First-principles data

When an O atom (bonded to 1 In and 2 Ga; 3.08 Å from the defect) at an O vacancy holding one H (charge -1; as H on metal; the missing O was bonded to 3 Ga and 1 Zn; nearest metals Ga at 1.5 Å, Ga at 1.8 Å, Zn at 2.2 Å, Ga at 2.4 Å and Zn at 3.4 Å) in amorphous InGaZnO_x (In/Ga/Zn molar ratio 1/4/1) is calculated with HSE06 on r2SCAN geometries (remark: such values missed their lab check; a learned potential made the glass; it may ionize in a larger cell; metals trap two of the electrons, and in HSE06 such forms are almost never as stable as charge +1), the ¹⁷O quadrupole coupling constant (C_Q) is 5.49 MHz. We ran RPBE//r2SCAN+rVV10 on the reaction H2S(g) → S(surface) + H2(g) on iridium (100) surface, bare before adsorption, with 10.2 × 10¹⁴ S atoms/cm² adsorbed (1.18 nm² cell) (remark: r2SCAN+rVV10 missed its lab check) and found that its mean energy of reaction for building up this coverage from zero is -1.08 eV. When the etch step (*Ge)2GeCl2 + H2O(g) → (*Ge)GeCl2(OH) + *GeH (H2O breaking the Ge-Ge back bond; once the site has reacted with 1 Cl2) on germanium (100) surface in the 2×1 reconstruction with one chlorine atom at each end of every dimer (1.28 nm² cell) is calculated with r2SCAN+rVV10 (remark: includes the strain of a crowded layer), the equilibrium length of the product's new Ge-O bond is 1.78 Å and the equilibrium length of the product's new Ge-H bond is 1.53 Å. When an O_i center in periclase (MgO) (net spin 1 μB at charge -1 and 0 μB at charge -2) is calculated with DD-r2SCAN (remark: one charge is never the lowest (negative U)), the (-1/-2) double acceptor level above the valence band is 5.87 eV and the (-1/-2) double acceptor level below the conduction band is 2.76 eV. We ran DFT-HSE06 on a vanadium-for-Zr substitution in monoclinic ZrO2 (charge -1, spin 1, about C1 symmetry, nucleus: Zr with 7 O at 2.08 to 2.27 Å, 3.42 Å from the atom with the most spin) (remark: not checked against measurements) and found that its ⁹¹Zr quadrupole coupling constant C_Q is -17.8 MHz and its electric field gradient asymmetry parameter is 0.19. When the band of the antisymmetric Mo-O stretch of O bonded to two Hf and Mo (mixed with the skeletal bend at Hf bonded to seven O; skeletal bend at Mo bonded to five O; the higher in wavenumber of 2 such; one mode per cell) at the reacting site after the step O-H* + O-MoO2Cl* → (O)2MoO2* + HCl (earlier: MoO2Cl2 binds at O-H and loses Cl as HCl) on hydroxylated (001) face of monoclinic-phase HfO2 with bridge-bonded OH at an areal density of 7.6 nm⁻² (1.1 nm² cell) is calculated with DFT-PBEsol (remark: such values missed their lab check in r2SCAN+rVV10; the product may have lower forms; less sure, as it couples to atoms that were held), the harmonic frequency ω is 632 cm^-1. When C on Ga's site with added H near the interface of SiO2 on the polar faces of GaN (3.7 Å into the GaN from interface 1, the Ga face, (0001), of GaN against SiO2) is calculated with TASK (remark: one site in one model; a metastable level in HSE06; the passivant doesn't stay bonded at the defect; the same calculation in HSE06 missed its lab check), the +2/+1 CTL relative to the GaN VBM is 1.74 eV and the +1/0 CTL relative to the GaN VBM is 1.09 eV. When a threefold-coordinated Ge atom with one dangling bond and three Ge neighbours, near the interface between HfO2 and Ge(001) (0.7 Å into the Ge from interface 2, the lower (001) face of Ge against HfO2, total charge 0, reaction: Ge-H + H2O → Ge-OH + H2) is calculated with HISS (remark: one path at one site in one model; may include a change elsewhere in the stack; not checked against measurements), the forward activation energy is 1.74 eV, the reverse reaction barrier is 1.74 eV and the energy of reaction (final minus initial state) is -0.01 eV. We ran DFT-r2SCAN on a Rh_i center in Ni2Si (Pnma, orthorhombic) (remark: not checked against measurements; it pushes an atom of Ni off its site) and found that its E_sol(Rh) vs. bulk Rh is 2.65 eV. When an ordered monolayer of the thiol C6HF5S (R-SH → RS* + H*, R = pentafluorophenyl, H* on a surface anion) on clean TiO2 anatase (101) (2.07 molecules per nm², 2 per cell) is calculated with rev-vdW-DF2 (remark: this kind of calculation missed its lab check; such tilts were far too large), the tail tilt ⟨θ⟩ from the surface normal is 62.5 °. We ran HISS on a Si dangling bond (backed by three C) near the interface of SiO2 on the polar faces of 4H-SiC (0.8 Å into the 4H-SiC from interface 1, the Si face, (0001), of 4H-SiC against SiO2, total charge 0, reaction: Si• + H2 → Si-H + H) (remark: one path at one site in one model; the same calculation in HSE06 missed its lab check) and found that its reaction energy for infinitely separated reactants and products is 0.81 eV. When the reaction 9 Mo2N(s) + (CH3)3CNH2(g) → 4 Mo2C(s) + 10 MoN(s) + 11/2 H2(g) is calculated with optB88-vdW//rev-vdW-DF2 (remark: not checked against measurements), the reaction energy from total electronic energies is -1.09 eV, the Gibbs free energy change at 200 °C for gaseous reactants and products each at 1 bar is -4.17 eV, the Gibbs free energy change at 300 °C for gaseous reactants and products each at 1 bar is -4.56 eV and the Gibbs free energy change at 400 °C for gaseous reactants and products each at 1 bar is -4.95 eV.